crystal; case; functional; remark; result
clean Ru(0001) surface; "reaction [C4H7O]* + Ru(PhEt)(Et-chd) → [C4H7O]Ru(PhEt)* + Et-chd (Ru(PhEt)(Et-chd) = (1-ethyl-1,4-cyclohexadiene)(ethylbenzene)ruthenium) at a full inhibitor layer of butanal (bound by butanal → C4H7O* + ½ H2; 3.8 per nm²), less one molecule per cell,, surface cell area 1.57 nm², p = 10 Pa"; transition-state theory on r2SCAN+rVV10; "not checked against measurements; from a constrained structure, not a true saddle; with estimated vibrations"; "activation energy of the reaction from the adsorbed state, from the local Arrhenius slope at 250 °C 1.53 eV; lg(A/s⁻¹) for the forward reaction of the adsorbed reactant, T = 250 °C 15.0; log k (base 10, k in s⁻¹) for the surface reaction from the adsorbed state at 250 °C 0.2; log10 of the reaction probability per surface collision at 250 °C -10.5"
a-Al2O3 (7.2 OH/nm²); "reaction [C6H5S]* + MoO2Cl2 → Cl* + [C6H5S]MoO2Cl at a full inhibitor layer of benzenethiol (bound by PhSH + OH* → C6H5S* + H2O; 2.7 per nm²), surface cell area 1.11 nm², p = 10 Pa"; transition-state theory on rev-vdW-DF2//r2SCAN+rVV10; "not checked against measurements; from a constrained structure, not a true saddle; one patch of a glass that a learned potential made; the slab has a lower form; with estimated vibrations"; "activation energy of the reaction from the adsorbed state, from the local Arrhenius slope at 400 °C 0.29 eV; log k (base 10, k in s⁻¹) for the surface reaction from the adsorbed state at 400 °C 11.0; log10(k_rev/s⁻¹) at 400 °C 9.2; log10 of the reaction probability per surface collision at 400 °C -0.2"
amorphous Si3N4 with 4.3 NH2 and 4.3 NH per nm²; "reaction N-H* + MoCl5 → N-MoCl4* + HCl at a full inhibitor layer of trichloro(propyl)silane (bound by Si(nPr)Cl3 + H* → SiC3H7Cl2* + HCl; 2.6 per nm²), 1.16 nm² cell, gas at 10 Pa"; transition-state theory on optB88-vdW//r2SCAN+rVV10; "not checked against measurements; from a constrained structure, not a true saddle; its edge-sharing tetrahedra may be unusually reactive; one patch of a glass that a learned potential made; the slab has a lower form; with estimated vibrations"; "activation energy of the reaction from the adsorbed state, from the local Arrhenius slope at 400 °C 1.98 eV; log k (base 10, k in s⁻¹) for the surface reaction from the adsorbed state at 400 °C -4.1; log10(k_rev/s⁻¹) at 400 °C 11.9; log10 of the reaction probability per surface collision at 400 °C -14.6"
a-SiO2 (4.1 OH/nm²); reaction OH* + benzotriazole → C6H4N3* + H2O, surface cell area 1.45 nm², p = 10 Pa; transition-state theory on r2SCAN+rVV10; "this method missed its lab check on sticking probabilities; one patch of a glass that a learned potential made; the slab has a lower form"; "activation energy of the reaction from the adsorbed state, from the local Arrhenius slope at 250 °C 1.27 eV; lg(A/s⁻¹) for the forward reaction of the adsorbed reactant, T = 250 °C 12.7; log k (base 10, k in s⁻¹) for the surface reaction from the adsorbed state at 250 °C 0.4; log10(k_rev/s⁻¹) at 250 °C 9.1; log10 of the reaction probability per surface collision at 250 °C -5.4"
Cu2O(100) model of the Cu native oxide, with 5.6 bridging OH sites per nm²; "reaction O-H* + MoCl5 → O-MoCl4* + HCl at a full inhibitor layer of bis(dimethylamino)dimethylsilane (bound by SiMe2(NMe2)2 + H* → SiC4H12N* + C2H7N; 1.4 per nm²), less one molecule per cell,, surface cell area 1.43 nm², p = 10 Pa"; transition-state theory on rev-vdW-DF2//r2SCAN+rVV10; "not checked against measurements; with estimated vibrations"; "activation energy of the reaction from the adsorbed state, from the local Arrhenius slope at 400 °C 0.52 eV; log k (base 10, k in s⁻¹) for the surface reaction from the adsorbed state at 400 °C 9.3; log10(k_rev/s⁻¹) at 400 °C 9.8; log10 of the reaction probability per surface collision at 400 °C 0.0"
bare TiN(100); "reaction [C4H10N]* + Ru(tmm)(CO)3 → [C4H10N]Ru(tmm)(CO)2* + CO (Ru(tmm)(CO)3 = tricarbonyl(trimethylenemethane)ruthenium) at a full inhibitor layer of butylamine (bound by BuNH2 → C4H10N* + ½ H2; 5.6 per nm²), 1.78 nm² cell, gas at 10 Pa"; transition-state theory on optB88-vdW//r2SCAN+rVV10; "not checked against measurements; from a constrained structure, not a true saddle; its electronic state is in doubt; with estimated vibrations"; "activation energy of the reaction from the adsorbed state, from the local Arrhenius slope at 250 °C 3.83 eV; log k (base 10, k in s⁻¹) for the surface reaction from the adsorbed state at 250 °C -25.6"
hydroxylated monoclinic ZrO2(-111), with 4.5 bridging OH per nm²; "reaction O-H* + Hf(NMe2)4 → O-Hf(NMe2)3* + HNMe2 (Hf(NMe2)4 = tetrakis(dimethylamido)hafnium) at a full inhibitor layer of acetylacetone (enol) (bound by Hacac + OH* → C5H7O2* + H2O; 3.0 per nm²), 1.33 nm² cell, gas at 10 Pa"; transition-state theory on r2SCAN+rVV10; "not checked against measurements; a higher saddle may lie on the way; an unconfirmed saddle; with estimated vibrations"; "activation energy of the reaction from the adsorbed state, from the local Arrhenius slope at 250 °C 2.56 eV; lg(A/s⁻¹) for the forward reaction of the adsorbed reactant, T = 250 °C 7.1; log k (base 10, k in s⁻¹) for the surface reaction from the adsorbed state at 250 °C -17.6; log10 of the reaction probability per surface collision at 250 °C -32.3"
clean Cu(111) surface; "reaction HfCp(NMe2)3 → C11H22HfN3* + H* (by C-H scission; HfCp(NMe2)3 = (cyclopentadienyl)tris(dimethylamido)hafnium) at a full inhibitor layer of pivalic acid (bound by tBuCOOH → C5H9O2* + ½ H2; 3.4 per nm²), surface cell area 1.48 nm², p = 10 Pa"; transition-state theory on rev-vdW-DF2//r2SCAN+rVV10; "not checked against measurements; an unconfirmed saddle; the inhibitors move aside, over an unknown barrier; with estimated vibrations"; "activation energy of the reaction from the adsorbed state, from the local Arrhenius slope at 250 °C 1.65 eV; log k (base 10, k in s⁻¹) for the surface reaction from the adsorbed state at 250 °C -3.1; log10 of the reaction probability per surface collision at 250 °C -17.8"
clean W(110) surface; "reaction Mo(PhEt)2 → C16H19Mo* + H* (by C-H scission; Mo(PhEt)2 = bis(ethylbenzene)molybdenum) at a full inhibitor layer of aniline (bound by aniline → C6H6N* + ½ H2; 2.0 per nm²), less one molecule per cell,, surface cell area 1.48 nm², p = 10 Pa"; transition-state theory on optB88-vdW//r2SCAN+rVV10; "not checked against measurements; with estimated vibrations"; "activation energy of the reaction from the adsorbed state, from the local Arrhenius slope at 250 °C 0.40 eV; log k (base 10, k in s⁻¹) for the surface reaction from the adsorbed state at 250 °C 9.2; log10(k_rev/s⁻¹) at 250 °C 9.2"
amorphous WO3 with 4.1 OH per nm² (a model of tungsten's native oxide); "reaction O-H* + MoO2Cl2 → O-MoO2Cl* + HCl at a full inhibitor layer of (dimethylamino)trimethylsilane (bound by SiMe3(NMe2) + H* → SiC3H9* + C2H7N; 2.7 per nm²), less one molecule per cell,, 1.46 nm² cell, gas at 10 Pa"; transition-state theory on HSE06-D3(BJ)//r2SCAN+rVV10; "not checked against measurements; one patch of a glass that a learned potential made; with estimated vibrations"; "activation energy of the reaction from the adsorbed state, from the local Arrhenius slope at 400 °C 1.61 eV; log k (base 10, k in s⁻¹) for the surface reaction from the adsorbed state at 400 °C 1.2; log10(k_rev/s⁻¹) at 400 °C 9.1; log10 of the reaction probability per surface collision at 400 °C -10.3"
a-HfO2 (6.7 OH/nm²); "reaction Hf(NMe2)4 → HfC8H24N4(H)* (in which the surface's O-H bond parts, with what it took from the surface in brackets; Hf(NMe2)4 = tetrakis(dimethylamido)hafnium) at a full inhibitor layer of butylamine (bound by BuNH2 + OH* → C4H10N* + H2O; 4.2 per nm²), surface cell area 1.19 nm², p = 10 Pa"; transition-state theory on ωB97M-V//r2SCAN+rVV10; "not checked against measurements; an unconfirmed saddle; one patch of a glass that a learned potential made; with estimated vibrations"; "activation energy of the reaction from the adsorbed state, from the local Arrhenius slope at 250 °C 0.90 eV; log k (base 10, k in s⁻¹) for the surface reaction from the adsorbed state at 250 °C 1.2; log10 of the one-way (forward) rate per site in s⁻¹ at 250 °C, with no reverse reaction -9.6"